First-principles data

hybrid DFT (HSE06) run on GeSb2SeTe3, ultrathin sheet, +1% uniaxial strain along a shortest lattice vector, other dimensions held finished: calculated smallest direct gap = 0.693 eV
DFT (PBEsol) run on Li2O (Pn-3m, cubic) finished: calculated smallest direct gap = 3.163 eV
LAK run on Hf3O8Si (Pmm2, orthorhombic) finished: calculated smallest direct gap = 3.647 eV
DFT (PBEsol) run on InN3Y2 (Immm, orthorhombic) finished: calculated smallest direct gap = 1.556 eV